Computed values

formula & system & theory & remark & E_des(etch product) [eV] \\
\hline
ScF3(100) (5-fold-coordinated site) & reaction Sc(NMe2)2* + F* → Sc vacancy + ScF(NMe2)2(g) at a top Sc atom (originally bonded to 5 F), 1.62 nm² cell & ωB97M-V//r²SCAN+rVV10 & not checked against measurements; a state may be metastable; the vacancy's form may be peculiar to r2SCAN+rVV10 & 5.52 \\
GaF3(01-12) with a single GaF3 unit added & reaction Ga(CH3)2* + F* → GaF(CH3)2(g) at the added Ga atom (originally bonded to 6 F), 2.01 nm² cell & HSE06-D3(BJ)//r²SCAN+rVV10 & not checked against measurements; a state may be metastable & 2.51 \\
ZnF2 (110) surface & reaction Zn(NMe2)2* → Zn vacancy + Zn(NMe2)2(g) at a top Zn atom (originally bonded to 5 F), 1.65 nm² cell & RPBE//r²SCAN+rVV10 & not checked against measurements; a state may be metastable & 0.89 \\
bare monoclinic ZrO2(-111) & reaction Zr(HCOO)4* + 4 H* (on O) → Zr vacancy holding 4 H + Zr(HCOO)4(g) at a top Zr atom (originally bonded to 6 O), 1.33 nm² cell & HSE06-D3(BJ)//r²SCAN+rVV10 & not checked against measurements; a state may be metastable & 6.10 \\